First-principles data

r2SCAN+rVV10 predicts that TiPtS2Se2 (P-3m1, no. 164) has a c44 of 13.48 GPa and a νH of 0.245.
PET-OMat-S (machine-learned potential) gives Mg4NiPdGe2 (P-6m2, no. 187) a c44 of 43.60 GPa, a νH of 0.249, a polycrystalline longitudinal sound velocity of 5.287 km/s, a speed of sound (shear waves, polycrystal) of 3.058 km/s and a Debye temperature from elastic wave velocities of 389.6 K.
PET-MAD-S 1.6 (machine-learned potential) predicts that Hg3Zn3S2Se4 (P3m1) has a c44 of 16.12 GPa, a νH of 0.343, a polycrystalline longitudinal sound velocity of 3.531 km/s, a speed of sound (shear waves, polycrystal) of 1.727 km/s and a Debye temperature from elastic wave velocities of 197.6 K.
PET-OMat-S+D3(BJ) (machine-learned potential) gives SiI3 (R-3) a c44 of 2.53 GPa and a νH of 0.230.
GGA-PBEsol gives Rb2Sn2AsBi (P3m1, no. 156) (on the lattice of Rb2Sn2SbBi) a c44 of 10.80 GPa, a νH of 0.232, a polycrystalline longitudinal sound velocity of 2.520 km/s, a speed of sound (shear waves, polycrystal) of 1.489 km/s and a Debye temperature from elastic wave velocities of 144.9 K.
MACE-MPA-0 (machine-learned potential) predicts that MnFeNi6 (P4/mmm, no. 123) has a c44 of 130.3 GPa, a νH of 0.282, a polycrystalline longitudinal sound velocity of 6.286 km/s, a speed of sound (shear waves, polycrystal) of 3.466 km/s and a Debye temperature from elastic wave velocities of 512.4 K.
PET-MAD-S 1.6 (machine-learned potential) gives YScAu2Si2 (P3m1, no. 156) a c44 of 63.61 GPa, a νH of 0.285, a polycrystalline longitudinal sound velocity of 4.514 km/s, a speed of sound (shear waves, polycrystal) of 2.477 km/s and a Debye temperature from elastic wave velocities of 307.8 K.
PET-OMat-S (machine-learned potential) predicts that LaDyNi4Ga2 (P-6m2, no. 187) has a c44 of 24.50 GPa, a νH of 0.320, a polycrystalline longitudinal sound velocity of 4.119 km/s, a speed of sound (shear waves, polycrystal) of 2.121 km/s and a Debye temperature from elastic wave velocities of 273.2 K.
PET-MAD-S 1.6 (machine-learned potential) predicts that Hf6CO2 (P-31m) has a c44 of 89.37 GPa, a νH of 0.283, a polycrystalline longitudinal sound velocity of 4.418 km/s, a speed of sound (shear waves, polycrystal) of 2.430 km/s and a Debye temperature from elastic wave velocities of 323.8 K.
GGA-PBEsol gives MgLa2Cu3Al4 (P-4m2, no. 115) a c44 of 49.98 GPa, a νH of 0.306, a polycrystalline longitudinal sound velocity of 4.965 km/s, a speed of sound (shear waves, polycrystal) of 2.624 km/s and a Debye temperature from elastic wave velocities of 325.1 K.
optPBE-vdW gives ZrRuFePb (F-43m, no. 216) a c44 of 77.09 GPa, a νH of 0.299, a polycrystalline longitudinal sound velocity of 4.869 km/s, a speed of sound (shear waves, polycrystal) of 2.607 km/s and a Debye temperature from elastic wave velocities of 337.2 K.
PET-OMat-S+D3(BJ) (machine-learned potential) gives ordered HfSnS2.5Se1.5 (P3m1, no. 156) a c44 of 10.82 GPa and a νH of 0.257.